DFT results

HSE06 hybrid DFT predicts that Ti on Ga's site in β-Ga2O3 (space group C2/m) (charge 0, spin 1/2, on the Ga site with 6 O at a mean 2.00 Å, about Cs symmetry, nucleus: Ga with 6 O at 1.93 to 2.07 Å, 3.07 Å from the atom with the most spin, mean of 2 alike) (remark: the isotropic part lacks core polarization) has a principal ⁶⁹Ga hyperfine value (smallest in size) of 122 MHz, a principal ⁶⁹Ga hyperfine value (middle in size) of 123 MHz and a principal ⁶⁹Ga hyperfine value (largest in size) of 127 MHz.